| Formula | System | Functional | Remark | Result |
|---|---|---|---|---|
| short-circuited TiN(111)/Hf0.5Zr0.5O2(001)/TiN(111) capacitor with a polar Pca2_1 film and Ti-terminated electrodes | 8 cation planes thick, ordered alloy, rock-salt TiN strained to fit the film, abrupt single-domain model, polarization counted from cubic fluorite, with Zr in place of all the outermost cations at its top interface, polarized away from the top interface | spin-polarized r2SCAN+rVV10 on geometries relaxed without spin | the same calculation in HSE06 missed its lab check; the film became distorted at an interface | φ_Bn at the interface where P points from the electrode into the film 0.94 eV; n-type Schottky barrier with polarisation pointing towards the interface 0.38 eV; p-type SBH (polarization away from the interface) 3.64 eV; hole Schottky barrier height with polarization pointing toward the interface 4.20 eV |
| Si(100)-(2×1), with one OH and one H on each dimer, and every OH on the same side of the row | reaction O-H* + Sn(NMe2)4 → O-Sn(NMe2)3* + HNMe2 (first ligand exchange), 1.18 nm² cell | r2SCAN+rVV10 | - | ΔZPE‡ (transition state minus adsorbed state) -0.08 eV; ZPE contribution to the saddle-point energy relative to the separated reactants -0.05 eV; zero-point vibrational energy (ZPVE) correction to the adsorption energy of the reactant before it reacts 0.03 eV; zero-point correction to ΔE_rxn, from the separated reactants to the separated products 0.02 eV |
| intermediate in the aqueous cleavage of the Si-O bond of SiH3-OH by OH⁻ | 3 further explicit waters, etchant at 1 mol/L, associative path; at this point: adduct | ωB97M-V/SMD//B3LYP-D4 | - | Si-O Wiberg bond order (bond to the leaving group) 0.49; partial charge on the central Si from IAO population analysis 1.02 e; IAO-derived partial atomic charge on the O being displaced -0.93 e |
| an O vacancy with 2 N in place of 2 O beside it near the interface of amorphous HfO2 on amorphous In2O3 | 2.4 Å into the amorphous In2O3 from interface 1 | TASK | one site in one model; shallow levels aren't counted; the defect moves or rebonds away from this site; includes a wider rearrangement of the stack; a more oxidized form may be more stable | equilibrium charge state for E_F = E_VBM of a-In2O3 6 e |